Relaxed structures from a DFT study of P on N's site in Al7BN8 (Cm)

They can include metastable forms and reference structures, such as a clean host or a free molecule. Learned potentials proposed many of the starting structures, and made any amorphous part.

A periodic cell (Al42B6N47P), relaxed in r2SCAN with forces of up to 0.27 eV/Å left:
96
Lattice="9.7657 0 0.0055 4.8829 -9.1373 0.0027 -0.0177 0 -10.5579" pbc="T T T"
N 8.008 -3.051 -10.537
Al 9.88 -3.098 -10.538
Al 7.368 -4.55 -9.655
N 10.367 -1.57 -9.65
Al 2.48 -1.469 -9.659
P 5.487 -7.666 -9.622
Al 7.684 -7.648 -9.64
N 10.383 -7.582 -9.627
Al 12.324 -7.576 -9.636
Al 2.469 -4.571 -9.633
N 10.371 -4.604 -9.617
N 5.484 -4.465 -9.641
Al 7.346 -1.589 -9.623
N 5.491 -1.539 -9.615
Al 4.952 -4.58 -7.856
Al 9.817 -4.552 -7.852
Al 4.933 -1.504 -7.854
Al 9.844 -1.518 -7.862
Al 9.9 -7.619 -7.819
N 3.034 -4.693 -7.799
N 7.901 -4.448 -7.802
N 7.923 -1.642 -7.799
N 3.018 -1.387 -7.801
N 7.996 -7.738 -7.746
N 12.721 -7.475 -7.722
Al 4.841 -7.591 -7.584
B 7.345 -9.129 -6.97
Al 7.38 -6.101 -6.971
N 10.58 -6.063 -6.991
B 12.19 -6.081 -6.966
B 7.325 -3.052 -6.998
Al 2.49 -3.043 -6.989
N 5.699 -3.034 -7.022
N 10.417 -3.043 -7.004
N 5.538 -0.018 -6.972
Al 7.361 -0.027 -6.953
N 5.537 -6.05 -6.913
N 0.824 -0.014 -6.945
N 7.863 -9.136 -5.377
N 12.745 -6.082 -5.367
N 7.859 -3.046 -5.41
Al 9.755 -9.133 -5.263
Al 9.756 -3.053 -5.297
N 3.136 -3.042 -5.266
Al 5.009 -3.032 -5.273
Al 4.877 -6.055 -5.213
N 8.013 -6.087 -5.24
Al 9.883 -6.088 -5.247
Al 0.132 -0.02 -5.206
N 8.023 -0.005 -5.238
Al 7.369 -7.577 -4.357
N 10.381 -7.635 -4.358
Al 12.262 -7.646 -4.353
N 5.503 -4.552 -4.351
Al 7.377 -4.591 -4.37
Al 2.484 -4.524 -4.372
N 10.373 -4.538 -4.361
Al 2.497 -1.56 -4.371
N 10.387 -1.581 -4.367
N 5.494 -1.495 -4.36
Al 7.37 -1.501 -4.368
N 5.488 -7.583 -4.339
Al 4.965 -7.625 -2.554
Al 9.825 -7.603 -2.589
Al 9.832 -4.582 -2.59
Al 4.957 -4.513 -2.603
Al 9.846 -1.561 -2.619
Al 4.945 -1.526 -2.59
N 12.81 -7.746 -2.509
N 7.912 -7.485 -2.518
N 7.926 -4.682 -2.53
N 3.044 -4.434 -2.534
N 3.037 -1.657 -2.531
N 7.927 -1.416 -2.534
N 10.592 -9.132 -1.773
N 5.718 -6.04 -1.785
N 0.665 -0.054 -1.784
B 7.36 -6.074 -1.726
N 10.43 -6.094 -1.747
Al 12.256 -6.086 -1.731
N 10.591 -3.066 -1.736
B 2.457 -3.045 -1.723
N 5.541 -3.021 -1.709
Al 7.382 -3.046 -1.702
Al 2.507 -0.005 -1.7
B 7.315 -0.009 -1.746
N 7.784 -0.05 -0.151
N 7.947 -6.061 -0.148
Al 4.931 -5.882 -0.096
N 2.981 -3.035 -0.127
Al 9.647 -0.228 -0.139
Al 9.833 -6.076 -0.017
N 12.84 -6.039 0
Al 4.871 -2.989 0.003
N 3.24 -0.038 -0.015
Al 5.107 -0.009 0.003

A periodic cell (Al42B6N47P, charge +2), relaxed in r2SCAN with forces of up to 0.26 eV/Å left:
96
Lattice="9.7657 0 0.0055 4.8829 -9.1373 0.0027 -0.0177 0 -10.5579" pbc="T T T"
Al 9.736 -6.017 -10.51
N 8.07 -3.037 -10.533
Al 9.946 -3.039 -10.529
N 12.893 -6.277 -10.392
N 7.871 -6.024 -10.257
P 4.655 -7.155 -9.949
N 10.349 -1.44 -9.662
N 10.168 -7.616 -9.578
Al 2.542 -4.632 -9.592
N 10.422 -4.582 -9.597
N 5.638 -4.422 -9.643
N 5.436 -1.558 -9.624
Al 7.304 -1.6 -9.628
Al 2.464 -1.48 -9.648
Al 7.993 -7.679 -9.505
Al 12.061 -7.715 -9.539
Al 7.51 -4.37 -9.415
Al 4.977 -4.577 -7.886
Al 9.824 -1.508 -7.87
N 3.064 -4.691 -7.789
Al 9.881 -4.536 -7.802
N 7.906 -1.648 -7.805
Al 4.918 -1.524 -7.845
N 3.007 -1.385 -7.807
N 7.927 -7.781 -7.684
Al 4.799 -7.557 -7.71
Al 9.865 -7.633 -7.7
N 12.644 -7.517 -7.693
N 7.969 -4.391 -7.654
N 5.67 -9.102 -7.04
N 5.54 -6.069 -6.972
Al 7.37 -6.088 -6.97
N 10.575 -6.068 -6.965
Al 2.507 -3.04 -6.98
N 5.709 -3.041 -7.02
N 10.439 -3.006 -6.994
B 2.442 -0.013 -6.983
B 12.181 -6.124 -6.926
B 7.347 -3.029 -6.946
Al 7.343 -0.063 -6.918
N 5.517 -0.046 -6.948
N 12.744 -6.102 -5.379
N 7.871 -3.004 -5.387
N 2.962 -0.04 -5.398
Al 4.874 -6.07 -5.264
Al 4.997 -3.031 -5.285
Al 9.771 -3.04 -5.283
Al 0.112 -0.019 -5.263
N 8.004 -6.093 -5.25
Al 9.875 -6.082 -5.221
N 3.131 -3.057 -5.249
Al 4.861 -0.02 -5.238
N 8.011 -0.015 -5.221
Al 7.347 -7.623 -4.462
Al 7.369 -4.555 -4.456
Al 12.259 -7.652 -4.356
N 5.477 -7.6 -4.385
N 10.38 -7.636 -4.356
Al 2.497 -4.551 -4.369
N 5.497 -4.56 -4.393
N 10.391 -4.54 -4.352
Al 2.485 -1.58 -4.362
N 10.381 -1.556 -4.369
N 5.487 -1.512 -4.346
Al 7.362 -1.493 -4.34
Al 4.935 -7.652 -2.608
Al 9.86 -7.598 -2.59
N 7.935 -7.468 -2.615
N 7.969 -4.721 -2.605
Al 9.899 -4.591 -2.581
Al 4.931 -4.512 -2.647
Al 4.936 -1.562 -2.591
Al 9.839 -1.546 -2.617
N 12.794 -7.761 -2.497
N 3.04 -4.49 -2.49
N 3.03 -1.669 -2.509
N 7.915 -1.42 -2.508
B 7.324 -6.091 -2.358
N 5.864 -6.055 -2.023
N 0.644 -0.029 -1.772
N 5.658 -0.014 -1.782
B 2.455 -3.057 -1.707
N 5.559 -3.068 -1.712
Al 7.404 -3.063 -1.696
N 10.599 -3.056 -1.735
B 7.272 -0.051 -1.728
Al 2.474 0 -1.722
N 10.434 -6.104 -1.649
Al 12.3 -6.148 -1.649
Al 6.132 -5.804 -0.225
N 2.976 -3.078 -0.112
N 7.663 -0.085 -0.139
Al 9.563 -0.127 -0.146
N 8.013 -9.136 -0.004
Al 4.872 -3.042 -0.003
Al 5.034 -0.066 -0.03

A periodic cell (Al42B6N47P, charge +4), relaxed in r2SCAN with forces of up to 0.10 eV/Å left:
96
Lattice="9.7657 0 0.0055 4.8829 -9.1373 0.0027 -0.0177 0 -10.5579" pbc="T T T"
Al 9.908 -9.128 -10.543
N 12.934 -6.156 -10.463
Al 9.77 -6.044 -10.524
Al 4.899 -3.037 -10.534
N 8.029 -2.967 -10.535
Al 9.889 -2.974 -10.464
N 13.087 -9.087 -10.224
Al 7.571 -7.635 -9.671
P 4.95 -8.843 -9.641
N 10.382 -7.582 -9.634
N 5.519 -4.552 -9.632
Al 7.401 -4.497 -9.618
N 10.385 -4.546 -9.601
Al 2.551 -1.48 -9.623
N 5.541 -1.517 -9.648
N 10.427 -1.33 -9.556
Al 12.246 -7.54 -9.455
Al 2.498 -4.648 -9.534
Al 7.412 -1.574 -9.489
N 7.893 -7.732 -7.844
Al 9.844 -7.616 -7.825
N 3.057 -4.72 -7.752
Al 4.967 -4.593 -7.845
Al 9.831 -4.55 -7.818
N 7.925 -4.425 -7.792
Al 4.971 -1.516 -7.841
N 3.067 -1.416 -7.805
N 7.954 -1.671 -7.705
Al 9.866 -1.528 -7.716
Al 4.858 -7.72 -7.606
N 12.756 -7.446 -7.648
B 7.361 -9.123 -6.978
N 10.438 -9.134 -7
N 5.541 -6.131 -7.027
Al 7.382 -6.075 -7.001
N 10.578 -6.077 -6.991
Al 2.522 -3.072 -6.973
N 5.727 -3.056 -7.021
B 7.355 -3.053 -6.968
N 10.451 -3.067 -6.96
B 12.206 -6.084 -6.93
N 0.882 -0.043 -6.871
Al 7.373 -0.021 -6.925
N 7.936 -9.055 -5.493
N 7.877 -3.054 -5.367
Al 9.805 -9.111 -5.286
Al 4.878 -6.05 -5.291
N 8.026 -6.05 -5.277
N 12.75 -6.055 -5.337
N 3.174 -3.063 -5.251
Al 5.038 -3.047 -5.273
Al 9.895 -6.056 -5.25
Al 9.778 -3.065 -5.246
Al 0.138 -0.043 -5.155
N 8.035 -0.001 -5.207
Al 2.596 -1.466 -4.593
N 5.517 -7.559 -4.418
Al 7.4 -7.55 -4.449
Al 12.258 -7.613 -4.417
Al 7.377 -4.588 -4.356
N 10.472 -1.599 -4.373
N 5.495 -1.49 -4.376
Al 7.37 -1.514 -4.402
N 10.384 -7.609 -4.344
N 5.494 -4.585 -4.34
Al 2.488 -4.512 -4.325
N 10.385 -4.538 -4.298
N 2.964 -1.293 -2.753
Al 5.233 -7.545 -2.659
Al 4.797 -1.535 -2.656
Al 9.726 -7.483 -2.625
Al 9.809 -4.572 -2.552
Al 4.949 -4.521 -2.58
Al 1.093 -1.646 -2.619
N 12.726 -7.867 -2.464
N 7.845 -7.332 -2.541
N 7.901 -4.616 -2.485
N 7.665 -1.26 -2.469
N 3.035 -4.522 -2.398
B 11.754 -9.118 -2.292
N 10.397 -9.074 -1.833
N 0.698 -0.019 -1.849
Al 7.436 -8.956 -1.701
N 10.412 -6.083 -1.683
N 5.715 -6.032 -1.728
B 7.353 -5.992 -1.74
N 5.46 -2.989 -1.72
Al 7.305 -2.987 -1.679
Al 12.237 -6.196 -1.627
N 10.706 -3.169 -1.603
B 2.402 -3.522 -1.415
Al 8.753 -0.183 -1.422
N 7.856 -6.062 -0.11
N 3 -3.124 -0.061
Al 5.029 -6.014 -0.032
N 3.18 -0.009 -0.005

A periodic cell (Al42B6N47P, charge -2), relaxed in r2SCAN with forces of up to 0.28 eV/Å left:
96
Lattice="9.7657 0 0.0055 4.8829 -9.1373 0.0027 -0.0177 0 -10.5579" pbc="T T T"
N 3.201 -0.032 -10.551
N 7.99 -3.071 -10.521
Al 9.863 -3.09 -10.531
Al 5.068 -0.033 -10.549
Al 12.326 -7.59 -9.694
Al 2.479 -4.572 -9.69
P 5.489 -7.659 -9.592
Al 7.691 -7.634 -9.631
N 10.383 -7.6 -9.642
Al 7.371 -4.572 -9.647
N 10.378 -4.603 -9.631
N 5.49 -4.479 -9.632
N 5.482 -1.555 -9.597
Al 7.341 -1.611 -9.597
N 10.352 -1.564 -9.631
Al 2.469 -1.463 -9.63
N 3.034 -4.683 -7.866
Al 9.816 -4.563 -7.866
Al 9.901 -7.63 -7.832
N 12.713 -7.507 -7.794
Al 4.947 -4.601 -7.847
N 7.9 -4.46 -7.794
N 7.92 -1.655 -7.773
Al 4.93 -1.519 -7.837
Al 9.842 -1.526 -7.842
N 3.016 -1.394 -7.775
N 7.995 -7.748 -7.735
Al 4.828 -7.582 -7.554
N 10.558 -6.074 -7.031
B 12.188 -6.097 -7.039
Al 2.497 -3.08 -6.974
B 7.332 -3.053 -6.977
N 10.42 -3.059 -7.001
N 5.7 -3.046 -7.01
B 2.47 -0.009 -6.952
N 5.54 -0.024 -6.971
N 5.527 -6.052 -6.86
Al 7.372 -6.11 -6.945
N 0.821 -0.023 -6.934
Al 7.366 -0.014 -6.939
N 12.708 -6.094 -5.58
N 7.88 -3.047 -5.404
N 3 -0.018 -5.374
Al 9.921 -6.098 -5.25
Al 9.783 -3.078 -5.278
Al 5.01 -3.046 -5.257
Al 9.78 -9.132 -5.248
N 12.906 -9.112 -5.214
N 8.038 -6.098 -5.23
N 3.137 -3.092 -5.244
Al 0.132 -0.031 -5.192
Al 4.804 -6.064 -5.12
N 10.41 -7.639 -4.355
Al 7.397 -4.6 -4.352
N 10.407 -4.557 -4.356
Al 2.503 -1.59 -4.355
N 10.388 -1.593 -4.355
N 5.496 -1.503 -4.352
Al 7.377 -1.492 -4.352
N 5.525 -7.62 -4.345
Al 7.389 -7.59 -4.341
Al 12.334 -7.527 -4.275
Al 2.56 -4.662 -4.292
N 5.542 -4.538 -4.35
Al 4.868 -7.563 -2.588
Al 9.873 -7.622 -2.58
Al 4.859 -4.602 -2.63
Al 9.882 -4.58 -2.581
Al 4.927 -1.565 -2.578
Al 9.826 -1.542 -2.604
N 7.949 -7.482 -2.505
N 7.963 -4.705 -2.517
N 3.024 -1.587 -2.521
N 7.916 -1.492 -2.523
N 12.751 -7.966 -2.41
N 2.982 -4.222 -2.427
Al 12.354 -6.09 -1.918
N 5.773 -6.055 -1.76
N 10.48 -6.102 -1.761
N 5.682 -0.055 -1.75
N 0.643 -0.014 -1.786
Al 7.372 -9.103 -1.691
B 7.388 -6.084 -1.727
N 5.521 -3.079 -1.715
Al 7.365 -3.101 -1.7
B 2.446 -2.973 -1.696
N 10.56 -3.022 -1.71
B 7.302 -0.09 -1.719
N 7.984 -6.067 -0.136
N 12.847 -6.047 -0.073
Al 4.936 -5.892 -0.106
N 2.979 -2.99 -0.085
Al 9.644 -0.215 -0.135
N 7.782 -0.105 -0.107
Al 9.873 -6.084 -0.04
Al 4.867 -3.005 0.002

A periodic cell (Al42B6N47P, charge -1, atomic moments summing to 0.4 μB), relaxed in r2SCAN with forces of up to 0.31 eV/Å left:
96
Lattice="9.7657 0 0.0055 4.8829 -9.1373 0.0027 -0.0177 0 -10.5579" pbc="T T T"
N 12.817 -6.076 -10.538
Al 9.872 -3.092 -10.532
Al 4.866 -2.983 -10.549
N 8.001 -3.025 -10.523
Al 2.48 -1.47 -9.652
P 5.511 -7.658 -9.623
Al 12.362 -7.665 -9.582
Al 7.711 -7.644 -9.634
N 10.382 -7.589 -9.626
Al 2.471 -4.585 -9.626
N 10.371 -4.6 -9.616
N 5.481 -4.467 -9.64
Al 7.369 -4.538 -9.65
N 10.367 -1.568 -9.649
N 5.505 -1.533 -9.615
Al 7.38 -1.51 -9.578
Al 4.943 -4.586 -7.852
Al 4.953 -1.511 -7.852
Al 9.797 -1.5 -7.866
Al 9.922 -7.61 -7.814
N 3.03 -4.65 -7.795
N 7.897 -4.491 -7.801
Al 9.807 -4.545 -7.849
N 3.029 -1.377 -7.798
N 8.007 -7.751 -7.736
N 12.703 -7.347 -7.66
N 7.894 -1.788 -7.731
Al 4.806 -7.601 -7.59
Al 7.403 -0.028 -7.076
B 7.355 -9.13 -6.977
Al 7.376 -6.122 -6.97
N 10.567 -6.037 -6.978
N 5.682 -3.059 -7.01
B 7.327 -3.086 -6.986
Al 2.483 -3.02 -6.986
N 10.411 -3.029 -7.005
N 5.559 -0.017 -6.986
N 5.532 -6.061 -6.911
B 12.191 -6.037 -6.945
N 0.834 -0.012 -6.944
N 7.857 -3.076 -5.387
N 2.993 0.001 -5.374
Al 9.771 -9.133 -5.281
N 12.741 -6.051 -5.341
Al 9.751 -3.053 -5.297
N 3.125 -3.038 -5.257
Al 4.999 -3.041 -5.271
N 8.018 -0.004 -5.293
Al 4.872 -6.056 -5.212
N 8.004 -6.092 -5.231
Al 9.874 -6.079 -5.244
Al 0.123 -0.019 -5.218
Al 7.368 -7.584 -4.356
N 10.378 -7.632 -4.369
Al 12.262 -7.644 -4.392
Al 7.372 -4.598 -4.352
Al 2.478 -4.515 -4.351
Al 2.494 -1.553 -4.37
N 10.386 -1.576 -4.369
N 5.49 -1.499 -4.371
Al 7.369 -1.502 -4.41
N 5.49 -7.587 -4.341
N 5.497 -4.557 -4.341
N 10.367 -4.533 -4.349
N 12.809 -7.736 -2.555
Al 4.959 -7.626 -2.559
Al 9.826 -7.603 -2.598
Al 9.83 -4.58 -2.579
Al 4.954 -4.514 -2.592
Al 9.839 -1.557 -2.622
Al 4.944 -1.528 -2.6
N 7.924 -1.425 -2.582
N 7.913 -7.487 -2.515
N 7.924 -4.682 -2.513
N 3.041 -4.431 -2.512
N 3.035 -1.657 -2.531
N 10.58 -9.133 -1.801
N 5.711 -6.043 -1.78
N 0.665 -0.052 -1.783
B 7.321 -0.015 -1.794
B 7.368 -6.07 -1.714
N 10.431 -6.097 -1.748
Al 12.26 -6.105 -1.721
N 10.587 -3.062 -1.73
B 2.461 -3.049 -1.712
N 5.542 -3.018 -1.71
Al 7.385 -3.028 -1.695
Al 2.508 -0.007 -1.693
N 7.778 -0.053 -0.279
N 7.955 -6.054 -0.155
Al 4.923 -5.889 -0.088
N 2.988 -3.04 -0.122
Al 9.631 -0.217 -0.13
Al 9.848 -6.08 -0.01
N 3.248 -0.041 -0.013
Al 5.126 -0.011 -0.008

A periodic cell (Al42B6N47P, charge +1, atomic moments summing to 0.6 μB), relaxed in r2SCAN with forces of up to 0.26 eV/Å left:
96
Lattice="9.7657 0 0.0055 4.8829 -9.1373 0.0027 -0.0177 0 -10.5579" pbc="T T T"
N 12.885 -6.085 -10.533
Al 9.896 -3.094 -10.541
N 8.021 -3.043 -10.536
Al 7.765 -7.614 -9.666
Al 2.485 -1.478 -9.655
N 10.369 -1.548 -9.65
P 5.495 -7.732 -9.58
N 10.344 -7.581 -9.631
Al 12.272 -7.594 -9.625
Al 2.489 -4.583 -9.621
N 10.391 -4.604 -9.62
N 5.501 -4.475 -9.625
Al 7.388 -4.534 -9.647
Al 7.336 -1.594 -9.618
N 5.479 -1.544 -9.613
Al 9.821 -4.548 -7.851
Al 9.831 -1.521 -7.862
N 7.964 -7.734 -7.765
Al 9.89 -7.61 -7.812
N 3.036 -4.692 -7.794
Al 4.95 -4.564 -7.839
N 7.906 -4.445 -7.803
N 7.914 -1.639 -7.8
Al 4.924 -1.503 -7.848
N 3.011 -1.38 -7.801
N 12.697 -7.475 -7.73
Al 4.791 -7.561 -7.543
N 5.699 -9.133 -6.975
B 7.341 -9.132 -6.981
Al 7.373 -6.088 -6.969
N 10.573 -6.058 -6.989
B 12.179 -6.075 -6.963
Al 2.488 -3.04 -6.986
N 5.7 -3.028 -7.016
B 7.325 -3.046 -6.994
N 10.417 -3.037 -7.007
N 5.522 -0.01 -6.975
Al 7.346 -0.031 -6.95
N 5.531 -6.039 -6.911
N 7.853 -9.133 -5.388
N 12.742 -6.085 -5.372
N 7.858 -3.042 -5.41
Al 9.749 -9.132 -5.261
Al 9.754 -3.053 -5.299
N 3.138 -3.046 -5.265
Al 5.011 -3.031 -5.266
N 8.012 -6.088 -5.245
Al 9.881 -6.084 -5.242
Al 4.875 -6.046 -5.205
Al 0.13 -0.017 -5.213
N 8.022 -0.001 -5.243
Al 7.371 -7.575 -4.36
N 10.377 -7.634 -4.359
Al 12.256 -7.645 -4.356
Al 7.384 -4.589 -4.371
Al 2.485 -4.526 -4.37
N 10.375 -4.535 -4.361
Al 2.5 -1.562 -4.375
N 10.39 -1.576 -4.379
N 5.493 -1.492 -4.359
Al 7.37 -1.498 -4.368
N 5.489 -7.58 -4.348
N 5.51 -4.553 -4.342
Al 4.961 -7.635 -2.572
Al 9.832 -7.602 -2.589
Al 9.842 -4.584 -2.591
Al 4.958 -4.513 -2.6
Al 9.849 -1.565 -2.633
Al 4.946 -1.534 -2.591
N 12.811 -7.753 -2.51
N 7.919 -7.484 -2.516
N 7.932 -4.689 -2.528
N 3.049 -4.444 -2.523
N 3.037 -1.663 -2.53
N 7.929 -1.412 -2.53
N 5.729 -6.064 -1.774
N 0.661 -0.053 -1.79
N 5.704 0.001 -1.777
B 7.306 -0.013 -1.75
B 7.379 -6.077 -1.739
N 10.448 -6.094 -1.738
Al 12.275 -6.101 -1.726
N 10.596 -3.064 -1.739
B 2.46 -3.05 -1.725
N 5.548 -3.028 -1.703
Al 7.39 -3.048 -1.702
Al 2.505 -0.01 -1.71
N 7.948 -6.045 -0.156
Al 9.611 -0.259 -0.175
Al 4.974 -5.846 -0.11
N 2.985 -3.049 -0.123
N 7.766 -0.044 -0.143
Al 9.834 -6.06 -0.024
Al 4.873 -2.994 0.002
N 3.218 -0.036 -0.013
Al 5.098 -0.018 -0.006

A periodic cell (Al42B6N47P, charge +3, atomic moments summing to 0.6 μB), relaxed in r2SCAN with forces of up to 0.28 eV/Å left:
96
Lattice="9.7657 0 0.0055 4.8829 -9.1373 0.0027 -0.0177 0 -10.5579" pbc="T T T"
Al 9.727 -6.017 -10.512
N 8.049 -3.046 -10.526
Al 9.929 -3.039 -10.526
N 12.85 -6.261 -10.384
N 7.859 -6.042 -10.255
P 4.588 -7.001 -9.974
N 5.608 -4.492 -9.653
N 10.151 -7.624 -9.573
Al 2.504 -4.606 -9.58
N 10.397 -4.579 -9.591
N 5.456 -1.576 -9.633
Al 7.325 -1.597 -9.614
Al 2.469 -1.489 -9.642
N 10.352 -1.444 -9.646
Al 8.022 -7.692 -9.495
Al 12.023 -7.708 -9.51
Al 7.51 -4.392 -9.405
Al 4.962 -4.58 -7.867
Al 9.821 -1.523 -7.853
N 3.054 -4.698 -7.787
Al 9.871 -4.54 -7.79
N 7.908 -1.651 -7.799
Al 4.922 -1.529 -7.848
N 3.013 -1.392 -7.81
N 7.924 -7.788 -7.679
Al 4.776 -7.593 -7.688
Al 9.856 -7.638 -7.682
N 12.641 -7.522 -7.7
N 7.96 -4.398 -7.648
N 5.673 -9.114 -7.045
N 5.533 -6.093 -7.002
Al 7.368 -6.098 -6.97
N 10.573 -6.072 -6.963
Al 2.505 -3.04 -6.973
N 5.71 -3.047 -7.029
N 10.438 -3.014 -6.983
B 2.45 -0.024 -6.983
B 12.177 -6.114 -6.923
B 7.349 -3.031 -6.943
N 5.519 -0.053 -6.948
Al 7.342 -0.072 -6.909
N 12.744 -6.098 -5.383
N 7.871 -3.001 -5.386
N 2.964 -0.048 -5.403
Al 4.872 -6.08 -5.277
N 8.001 -6.096 -5.252
Al 4.998 -3.028 -5.289
Al 9.771 -3.038 -5.27
Al 0.112 -0.025 -5.267
Al 9.875 -6.083 -5.215
N 3.133 -3.054 -5.247
Al 4.864 -0.024 -5.236
N 8.013 -0.015 -5.217
Al 7.354 -7.631 -4.471
Al 7.369 -4.553 -4.465
N 5.484 -7.607 -4.402
N 10.385 -7.639 -4.355
Al 12.261 -7.648 -4.363
N 5.498 -4.565 -4.419
Al 2.495 -4.548 -4.373
N 10.391 -4.54 -4.35
Al 2.487 -1.581 -4.358
N 10.381 -1.55 -4.353
N 5.49 -1.514 -4.34
Al 7.365 -1.491 -4.335
Al 4.931 -4.506 -2.675
Al 4.936 -7.647 -2.636
Al 9.873 -7.599 -2.588
N 7.95 -7.473 -2.623
N 7.975 -4.718 -2.611
Al 9.901 -4.583 -2.582
Al 4.944 -1.56 -2.586
Al 9.845 -1.532 -2.6
N 12.799 -7.748 -2.492
N 3.043 -4.48 -2.49
N 3.033 -1.662 -2.502
N 7.923 -1.402 -2.492
B 7.34 -6.094 -2.4
N 5.874 -6.059 -2.08
N 5.685 -0.012 -1.76
N 5.535 -9.13 -1.739
Al 7.371 -9.127 -1.719
Al 12.286 -6.128 -1.667
N 5.562 -3.078 -1.715
Al 7.407 -3.057 -1.7
B 2.455 -3.05 -1.706
N 10.598 -3.046 -1.726
B 7.296 -0.027 -1.736
N 10.429 -6.099 -1.646
Al 6.179 -5.796 -0.317
N 2.975 -3.083 -0.107
Al 9.6 -0.151 -0.127
N 7.723 -0.033 -0.106
Al 4.866 -3.057 -0.012
Al 5.022 -0.081 -0.027
N 3.129 -0.006 -0.002

A periodic cell (Al42B6N47P, charge +6), relaxed in r2SCAN with forces of up to 0.28 eV/Å left:
96
Lattice="9.7657 0 0.0055 4.8829 -9.1373 0.0027 -0.0177 0 -10.5579" pbc="T T T"
N 12.925 -6.145 -10.517
Al 12.201 -7.676 -9.829
Al 8.128 -7.644 -9.668
N 10.158 -7.572 -9.657
Al 2.485 -4.602 -9.66
Al 7.373 -4.553 -9.686
N 5.478 -1.584 -9.65
Al 7.328 -1.635 -9.696
Al 2.477 -1.48 -9.673
N 5.482 -4.569 -9.636
N 10.394 -4.571 -9.624
N 10.359 -1.455 -9.625
P 5.865 -7.774 -8.096
N 12.415 -7.888 -8.033
Al 4.932 -4.617 -7.89
Al 9.788 -4.465 -7.887
N 7.831 -1.835 -7.852
Al 4.946 -1.585 -7.898
Al 9.695 -1.522 -7.905
N 7.566 -7.838 -7.802
Al 10.586 -7.543 -7.832
N 3.014 -4.629 -7.761
N 7.884 -4.501 -7.826
N 3.044 -1.345 -7.792
N 5.181 -8.917 -7.139
N 5.454 -6.343 -7.125
Al 7.427 -6.05 -6.958
N 5.677 -3.131 -7.028
B 7.31 -3.122 -7.035
N 10.404 -2.952 -7.02
Al 2.466 -2.939 -6.958
Al 7.208 -0.336 -7.048
B 2.956 -0.089 -6.962
N 5.39 -0.023 -7.004
N 10.625 -5.899 -6.941
B 12.077 -5.558 -6.817
Al 13.556 -7.533 -6.731
N 12.843 -6.112 -5.541
N 2.981 -0.005 -5.456
N 12.899 -9.027 -5.398
N 7.87 -3.037 -5.432
N 7.984 -6.085 -5.263
N 3.147 -3.041 -5.265
Al 5.024 -3.023 -5.27
Al 9.764 -3.038 -5.295
Al 9.779 -9.127 -5.241
Al 9.85 -6.051 -5.213
Al 5.025 -6.022 -5.182
Al 0.172 -0.033 -5.232
N 5.505 -7.593 -4.395
Al 7.401 -7.579 -4.355
N 10.36 -7.605 -4.377
N 5.543 -4.543 -4.355
N 10.412 -4.525 -4.365
N 5.526 -1.479 -4.388
Al 7.4 -1.484 -4.396
N 10.408 -1.546 -4.387
Al 12.201 -7.651 -4.322
Al 7.42 -4.556 -4.346
Al 2.507 -4.456 -4.295
Al 2.521 -1.571 -4.348
N 12.823 -7.739 -2.558
Al 4.959 -7.626 -2.593
Al 9.844 -7.592 -2.575
Al 9.861 -4.563 -2.584
Al 4.988 -4.536 -2.578
Al 4.971 -1.546 -2.607
Al 9.866 -1.522 -2.61
N 7.95 -1.386 -2.582
N 7.933 -7.49 -2.532
N 7.947 -4.715 -2.528
N 3.082 -4.445 -2.508
N 3.052 -1.647 -2.527
B 7.372 -6.107 -1.754
N 5.73 -0.004 -1.796
B 7.339 -0.043 -1.809
N 5.557 -9.121 -1.723
Al 7.402 -9.132 -1.71
N 5.733 -6.111 -1.748
N 10.469 -6.08 -1.739
Al 12.298 -6.09 -1.731
Al 7.409 -3.052 -1.737
B 2.464 -3.024 -1.72
N 5.569 -3.039 -1.72
N 10.615 -3.029 -1.745
N 7.819 -0.062 -0.213
N 7.887 -6.1 -0.132
Al 5.016 -5.995 -0.063
Al 9.802 -5.974 -0.068
N 2.979 -3.053 -0.109
Al 9.657 -0.189 -0.13
Al 5.061 -0.101 -0.066
Al 4.872 -3.055 -0.031
N 8.055 -3.074 -0.013
Al 9.926 -3.047 0.001
N 3.183 -0.048 -0.009
